First-principles data

PBEsol gives the band of the bend of CH bonded to two C (mixed with the C-C stretch of CH bonded to two C; O-C stretch of CH3 bonded to O; the 3rd highest in wavenumber of 8 such; one mode per cell) at the reacting site after the step O-H* + SiPh(OMe)3 → O-SiPh(OMe)2* + MeOH on α-cristobalite SiO<sub>2</sub>(101) slab bearing 4.9 single silanols (≡Si-OH) per square nanometer of surface (1.6 nm² per periodic cell) (remark: such values missed their lab check in r2SCAN+rVV10; another conformer than in r2SCAN+rVV10; the product may have lower forms) a band position (harmonic approximation) of 1070 cm⁻¹.